First-principles data

Compound  Symmetry  System  Theory  Remark  Result
GdCu<sub>2</sub>Ge<sub>2</sub> (100)  I4/mmm, no. 139  4.0 Å film  DFT-PBEsol  -  magnetic moment 1.40 μ_B/atom
MgVCo<sub>2</sub> (110)  P4/mmm, no. 123  8.1 Å film  DFT-r2SCAN  doubtful  surface formation energy 2.13 J/m2
ordered Hg<sub>0.5</sub>Zn<sub>0.5</sub>S (010)  Pmc2<sub>1</sub>, no. 26  6.9 Å film  DFT-PBEsol  -  VBM depth below vacuum 5.69 eV
Pt<sub>8</sub>Sn (100)  I4/mmm, no. 139  8.4 Å film  DFT-r2SCAN  -  vacuum work function 5.23 eV
elemental phosphorus  -  O<sub>P</sub> in a sheet, 1 in 48  DFT-PBEsol  -  calculated largest eigenvalue gap in the neighborhood of the Fermi level 0.566 eV; calculated E<sub>gap</sub> (HOMO-LUMO) 0.000 eV
ordered Ti<sub>2</sub>CS<sub>0.5</sub>Se<sub>0.5</sub>  P-6m2, no. 187  Cl<sub>S</sub>, 1 in 4  DFT-HSE06  -  substitution energy 1.30 eV
ordered In<sub>0.25</sub>Al<sub>0.75</sub>N (11-20)  R3m, no. 160  4.8 Å film  DFT-r2SCAN  -  EA 3.92 eV
YbFe2Ge2  I4/mmm  Zn substituting for Ge, 1 in 10  DFT-r2SCAN  doubtful  density of states within about 0.4 eV of the Fermi energy 2.321 states/eV per atom; spin polarisation in the vicinity of the Fermi level 3.12 %; total magnetization of the cell 24.98 Bohr magnetons
MoVTe4  P-3m1  In substituting for V, 1 in 6  PBEsol+DMFT  -  largest screened d-shell local moment in the paramagnetic phase 2.144 Bohr magnetons; maximum equal-time d-shell moment 2.743 Bohr magnetons
RhPd<sub>4</sub>Ni<sub>4</sub> (110)  I4/mmm, no. 139  11.2 Å film  DFT-r2SCAN  -  vacuum work function 4.84 eV
ordered Sn<sub>0.75</sub>Si<sub>0.25</sub>Se<sub>2</sub>  C222, no. 21  -  DFT-PBEsol  -  density of states within about 0.4 eV of the Fermi energy 0.374 states/eV per atom
KH3Cu2S2O10  C2/m  neutral O vacancy (site 4 of 4), 36-atom cell  DFT-HSE06  -  calculated E<sub>gap</sub> (HOMO-LUMO) 2.575 eV; total magnetization of the cell 4 Bohr magnetons; max. atomic spin moment m<sub>s</sub> 0.808 Bohr magnetons
CoGa<sub>4</sub>Al  I4/mcm, no. 140  neutral Al<sub>Co</sub>, 24-atom cell  DFT-PBEsol  -  density of states within about 0.4 eV of the Fermi energy 0.291 states/eV per atom
CaTa2O6  C2/m  neutral O interstitial, 36-atom cell, from the pure elements  r²SCAN+D3(BJ)  -  defect formation enthalpy ΔH<sub>f</sub> 0.83 eV
Mo<sub>3</sub>IrPt<sub>2</sub> (100)  P2/m, no. 10  9.7 Å film  r²SCAN+D3(BJ)  -  density of states within about 0.2 eV of the Fermi energy 0.750 states/eV per atom
NbMoCr<sub>2</sub>N<sub>2</sub>  P4mm, no. 99  neutral v<sub>N</sub> (next to 1 Cr, 4 Mo and 1 Nb), 24-atom cell, from the pure elements  DFT-PBEsol  -  defect formation enthalpy ΔH<sub>f</sub> 1.08 eV